r2SCAN+rVV10 predicts that Cl8H2NaRe [P-1] has an energy above hull (E_hull) of 10 meV atom⁻¹, a cohesive energy per atom of 3.02 eV atom⁻¹, a crystal density of 3.04 g cm⁻³ and an E_form (SOC) of -0.996 eV atom⁻¹.
When O3Tb2 (C2/m) is measured, the density is 8.561 g/cm³ (monoclinic). r2SCAN gives monoclinic O3Tb2 (remark: 4f levels left out) an energy above hull (E_hull) of 23 meV atom⁻¹ and a crystal density of 8.70 g cm⁻³.